Simulation summary

r²SCAN run on ZnS [F-43m], Mg migration by the vacancy mechanism, zinc-blende, on Zn's site, paired with a vacancy of Zn, charge -2 finished: migration barrier (in all three dimensions) = 1.32 eV, top of the highest hop in which the guest moves = 0.69 eV
r²SCAN run on (010) orthorhombic strontium peroxide surface [Pnma, orthorhombic], terminated by SrO2 over SrO2 finished: outer atoms move out from slab middle (Sr) = -0.08 Å, outer atoms move out from slab middle (O) = -0.02 Å
HSE run on zircon-type ZrSiO4, La–N complex (La_Zr–N_O) (remark: La_Zr–N_O(+5) may not be converged; La_Zr–N_O(+4) may not be converged; the host may rearrange around La_Zr–N_O(+4); the host may rearrange around La_Zr–N_O(+5)) finished: transition level above valence band (+5/+4) = 0.22 eV, transition level below conduction band (+5/+4) = 6.23 eV
r2SCAN+rVV10 with HSE06 band edges run on monoclinic ordered AgGaTe0.5Se1.5 [C2, monoclinic], Fe-on-Ga substitution (Fe_Ga) finished: unpaired electrons (charge 0) = 5, unpaired electrons (charge -1) = 4
r2SCAN with HSE06 band edges run on Cu2WO4 [P-1], Fe on Cu's site, site 2i at 0.22 0.7 0.4 finished: transition level above valence band (+1/0) = 1.55 eV, transition level below conduction band (+1/0) = 0.78 eV, transition level above valence band (0/-1) = 2.30 eV, transition level below conduction band (0/-1) = 0.04 eV
r²SCAN run on Al2(B3O7)(OH) [Pnma], (100) surface, ending in H (out of O3H) over O, 2 Al, 2 O, 3 O (out of O3H) and 2 O finished: surface energy = 0.53 J/m2
HSE run on wurtzite gallium(III) nitride, Ge–Ge complex (Ge_Ga–Ge_Ga) (remark: shallow levels aren't counted) finished: only stable charge = 2 e
r²SCAN run on (110) tetragonal TmCr4Al8 surface [I4/mmm, tetragonal], terminated by 2 Cr over 2 Al and, on the other side, terminated by 2 Al over 2 Al and TmCr2 finished: mean surface energy = 1.77 J/m², mean tensile surface stress averaged over directions = 1.3 N/m
HSE run on β-silicon nitride [P63/m, hexagonal], O–H complex (O_N–H_i) finished: binding energy (positive if they attract) (Fermi level at the valence band's top) = -0.86 eV
r²SCAN run on (021) orthorhombic Rh6GaAl5 surface [Cmmm, orthorhombic], terminated by half a plane of Rh over Al, Rh, Al, Rh, Al, Rh, Al, Rh and Al finished: work function = 4.57 eV
r2SCAN+U run on (10-14) rhombohedral CaMn(BO3)2 surface [R-3, rhombohedral], terminated by O over O and B finished: filled surface states above valence top = 0.65 eV, empty surface states below conduction bottom = 0.90 eV, tensile surface stress averaged over directions = 1.2 N/m
r2SCAN with HSE06 band edges run on tetragonal MgSb2O4 [P42/mbc, tetragonal], Mg antisite on the Sb site (Mg_Sb), under the most favorable growth conditions for the defect (remark: further charges may be stable) finished: formation energy with Fermi level at valence band top (charge 0) = 2.46 eV, formation energy with Fermi level at valence band top (charge -1) = 3.64 eV
HSE run on (10-2) monoclinic hexaindium heptasulfide surface [P21/m, monoclinic], terminated by In over 2 S, from the bulk band edges finished: ionization energy = 5.23 eV
r2SCAN with HSE06 band edges run on tetragonal AgZn2InS4 [I-42m, tetragonal], Ag vacancy defect (v_Ag), under the most favorable growth conditions for the defect finished: formation energy with Fermi level in mid gap = 0.43 eV
r2SCAN with HSE06 band edges run on tetragonal ordered ZnGe0.5Si0.5P2 [I-4, tetragonal], Si vacancy defect (v_Si) finished: transition level above valence band (+2/+1) = 0.31 eV, transition level below conduction band (+2/+1) = 1.57 eV, transition level above valence band (+1/0) = 0.48 eV, transition level below conduction band (+1/0) = 1.41 eV
DD-RSH-CAM run on tetragonal Ga2TeS2 [I41md, tetragonal], S vacancy defect (v_S) finished: transition level above valence band (+2/0) = 0.78 eV, transition level below conduction band (+2/0) = 2.70 eV, transition level above valence band (0/-1) = 2.35 eV, transition level below conduction band (0/-1) = 1.13 eV, transition level above valence band (-1/-2) = 2.49 eV, transition level below conduction band (-1/-2) = 0.99 eV